Calculated properties

Crystal, Space group, Functional, Remark, Result
orthorhombic CsBeCrS3, Cmcm, r²SCAN shifted to the HSE06 gap, -, calculated absorption onset relative to the band gap 0.04 eV; threshold energy for direct absorption of 10 per micrometer 2.54 eV; coefficient of direct absorption for 589 nm light 0.00 per μm; ideal solar cell efficiency for a 0.5 μm thick absorber with direct absorption only 13.3 %
triclinic dicobalt trisulfate, P-1, r²SCAN+U shifted to the HSE06 gap, -, calculated absorption onset relative to the band gap 0.04 eV; threshold energy for direct absorption of 10 per micrometer 2.71 eV; coefficient of direct absorption for 589 nm light 0.00 per μm; ideal solar cell efficiency for a 0.5 μm thick absorber with direct absorption only 10.7 %
monoclinic BaMnBr6, C2/c, r²SCAN+U+rVV10 shifted to the HSE06 gap, -, calculated absorption onset relative to the band gap 0.12 eV; threshold energy for direct absorption of 10 per micrometer 1.23 eV; coefficient of direct absorption for 589 nm light 20 per μm; ideal solar cell efficiency for a 0.5 μm thick absorber with direct absorption only 23.9 %
Sc2NpPuO8, Cmmm, r²SCAN shifted to the HSE06 gap, -, calculated absorption onset relative to the band gap 0.23 eV; threshold energy for direct absorption of 10 per micrometer 3.15 eV; coefficient of direct absorption for 589 nm light 0.00 per μm; ideal solar cell efficiency for a 0.5 μm thick absorber with direct absorption only 4.6 %
monoclinic Cs2Au2P2S6, C2/m, r²SCAN+rVV10 shifted to the HSE06 gap, -, calculated absorption onset relative to the band gap 0.47 eV; threshold energy for direct absorption of 10 per micrometer 3.93 eV; coefficient of direct absorption for 589 nm light 0.00 per μm; ideal solar cell efficiency for a 0.5 μm thick absorber with direct absorption only 3.7 %
CuAsO4, I41md, r²SCAN shifted to the HSE06 gap, -, calculated absorption onset relative to the band gap 0.21 eV; threshold energy for direct absorption of 10 per micrometer 2.05 eV; ideal solar cell efficiency for a 0.5 μm thick absorber with direct absorption only 19.3 %
orthorhombic CsK2InP2, Ibam, r²SCAN+rVV10 shifted to the HSE06 gap, -, calculated absorption onset relative to the band gap 0.13 eV; threshold energy for direct absorption of 10 per micrometer 2.33 eV; coefficient of direct absorption for 589 nm light 7.2 per μm; ideal solar cell efficiency for a 0.5 μm thick absorber with direct absorption only 28.3 %
triclinic TlCu2SnBr8, P-1, r²SCAN+rVV10 shifted to the HSE06 gap, -, calculated absorption onset relative to the band gap 0.01 eV; threshold energy for direct absorption of 10 per micrometer 1.01 eV; coefficient of direct absorption for 589 nm light 3.7 per μm; ideal solar cell efficiency for a 0.5 μm thick absorber with direct absorption only 29.3 %
monoclinic SmDy2ErN4, P2/m, r²SCAN shifted to the HSE06 gap, 4f levels left out, calculated absorption onset relative to the band gap 0.21 eV; threshold energy for direct absorption of 10 per micrometer 1.23 eV; coefficient of direct absorption for 589 nm light 22 per μm; ideal solar cell efficiency for a 0.5 μm thick absorber with direct absorption only 23.3 %
Rb3AlBi2, Ibam, r²SCAN+rVV10 shifted to the HSE06 gap, -, calculated absorption onset relative to the band gap 0.33 eV; threshold energy for direct absorption of 10 per micrometer 1.65 eV; coefficient of direct absorption for 589 nm light 22 per μm; ideal solar cell efficiency for a 0.5 μm thick absorber with direct absorption only 15.4 %
rhombohedral Na3Y3IrO8, R-3m, r²SCAN shifted to the HSE06 gap, -, calculated absorption onset relative to the band gap 0.14 eV; threshold energy for direct absorption of 10 per micrometer 2.72 eV; coefficient of direct absorption for 589 nm light 0.73 per μm; ideal solar cell efficiency for a 0.5 μm thick absorber with direct absorption only 9.9 %
orthorhombic Mn2O3F, Cmcm, r²SCAN+U shifted to the HSE06 gap, -, calculated absorption onset relative to the band gap 0.49 eV; threshold energy for direct absorption of 10 per micrometer 2.25 eV; coefficient of direct absorption for 589 nm light 1.7 per μm; ideal solar cell efficiency for a 0.5 μm thick absorber with direct absorption only 18.7 %
monoclinic NiFeV4O12, C2, r²SCAN+U shifted to the HSE06 gap, -, calculated absorption onset relative to the band gap 0.05 eV; threshold energy for direct absorption of 10 per micrometer 3.40 eV; coefficient of direct absorption for 589 nm light 2.4 per μm; ideal solar cell efficiency for a 0.5 μm thick absorber with direct absorption only 21.5 %
RbCeAuS3, Cmcm, r²SCAN+rVV10 shifted to the HSE06 gap, -, calculated absorption onset relative to the band gap 0.27 eV; threshold energy for direct absorption of 10 per micrometer 2.15 eV; coefficient of direct absorption for 589 nm light 5.0 per μm; ideal solar cell efficiency for a 0.5 μm thick absorber with direct absorption only 19.1 %
trigonal Ca2Bi2Se5, P-3m1, r²SCAN+rVV10 shifted to the HSE06 gap, -, calculated absorption onset relative to the band gap 0.49 eV; threshold energy for direct absorption of 10 per micrometer 2.43 eV; coefficient of direct absorption for 589 nm light 1.9 per μm; ideal solar cell efficiency for a 0.5 μm thick absorber with direct absorption only 20.8 %
triclinic C22H16Cl2N6O4, P-1, r²SCAN+rVV10 shifted to the HSE06 gap, -, calculated absorption onset relative to the band gap 0.15 eV; threshold energy for direct absorption of 10 per micrometer 2.47 eV; coefficient of direct absorption for 589 nm light 0.00 per μm; ideal solar cell efficiency for a 0.5 μm thick absorber with direct absorption only 6.4 %